We ran r²SCAN+rVV10 on As2 Hg1 (space group No. 12) and found that its intensity reflection coefficient at 450 nm is 41 %, its intensity reflection coefficient at 550 nm is 42 %, its intensity reflection coefficient at 633 nm is 41 % and its intensity reflection coefficient at 650 nm is 41 %.
We ran DFT-r2SCAN on Mg2SnTa2O8 (space group C2/c) and found that its ⟨q$_{Bader}$⟩(Mg) is 1.76 e, its ⟨q$_{Bader}$⟩(Sn) is 1.58 e, its ⟨q$_{Bader}$⟩(Ta) is 2.96 e and its ⟨q$_{Bader}$⟩(O) is -1.38 e.
We ran DFT-HSE06 on BaCuSbSe3 (space group P21/m) and found that its calculated lowest direct bandgap is 1.39 eV, its calculated fundamental gap including spin–orbit effects is 1.25 eV and its calculated SOC-corrected minimum direct gap is 1.26 eV.
When Ba1 Ga1 Pt2 Si1 (space group No. 129) is calculated with DFT-r2SCAN, the wavelength at the reflectance minimum is 410 nm and the R$_{min}$ at the reflectivity dip is 31 %.
We ran r²SCAN+rVV10 on As2 F1 Sr3 (space group No. 15) and found that its electron DOS effective mass is 3.2 m_e, its conduction band effective density of states N$_c$ at room temperature is 1.4e+20 cm^-3, its energy of the next conduction band above the lowest one is 0.25 eV, its m$_h$* is 1.3 m_e, its hole DOS mass m$_{dh}$ is 2.1 m_e and its valence band effective density of states N$_v$ at room temperature is 7.8e+19 cm^-3.
When Al1 Ca6 Ga2 (space group No. 71) is calculated with DFT-r2SCAN, the heat of formation is -0.31 eV per atom.
We ran DFT-r2SCAN on Ga3 Ni12 Ta1 (space group No. 123) and found that its saturation magnetic polarisation J$_s$ is 0.12 T and its spin polarization P at the Fermi energy is -67 %.
When As2 O6 Tl1 (space group No. 162) is calculated with DFT-r2SCAN, the arsenic 4p occupation number per atom is 1.2, the centroid of the occupied As 4p PDOS (E$_{VBM}$ = 0) is -5.72 eV, the oxygen 2p occupation number per atom is 4.9 and the centroid of the occupied O 2p PDOS (E$_{VBM}$ = 0) is -3.01 eV.
When Co8Ni3 (space group C2/m) is calculated with DFT-r2SCAN, the Co-3d N(E$_F$) per eV per Co atom is 0.68 and the Ni-3d N(E$_F$) per eV per Ni atom is 0.61.
When Au1 Y1 (space group No. 63) is calculated with DFT-r2SCAN, the product of resistivity and electron mean free path along the least favourable axis is 18.1 ×10⁻¹⁶ Ω m².
We ran r²SCAN+rVV10 shifted to the HSE06 gap on In2 Si1 Te6 (space group No. 15) and found that its index of refraction along b at a wavelength of 589 nm is 3.35, its index of refraction at 589 nm for light polarized 41° from the c-axis is 3.36 and its index of refraction at 589 nm along a principal axis tilted 11° from a is 4.66.
We ran DFT-HSE06 on Ba1 Cs1 O4 Pu1 (space group No. 107) and found that its calculated VBM–CBM gap is 2.80 eV.
When ordered AuIn$_{0.5}$Al$_{0.5}$Te$_2$ (space group No. 82) is calculated with r²SCAN+rVV10 shifted to the HSE06 gap, the calculated optical absorption onset relative to E$_g$ is 0.10 eV, the direct absorption onset at α = 10 μm⁻¹ is 1.81 eV, the direct-transition absorption coefficient α(589 nm) is 28 per μm and the η$_{max}$ of an ideal 0.5 μm thick solar cell (direct transitions only) is 19.0 %.
When Al1 Ga2 Ge2 Rh1 Sc3 (space group No. 38) is calculated with DFT-r2SCAN, the Ge quadrupolar coupling constant C$_Q$ (absolute value) is 35.5 MHz and the highest-frequency Ge NQR line is 5.82 MHz.
When Cu1 Ge1 Ti1 (space group No. 62) is calculated with DFT-r2SCAN, the plasma frequency is 2.52 eV, the RMS Fermi velocity is 2.44 ×10⁵ m/s, the product of resistivity and mean free path is 19.7 ×10⁻¹⁶ Ω m², the minimum plasma energy ħω_p is 2.17 eV, the plasma frequency along the direction where it is highest is 3.00 eV and the figure of merit ρλ along the optimal transport axis is 13.8 ×10⁻¹⁶ Ω m².
When MgGa3Al (space group Cmce) is calculated with DFT-r2SCAN, the width of the hyperbolic region is 0.00 eV and the average interband dielectric loss factor ε″ over the 800–2500 nm band is 111.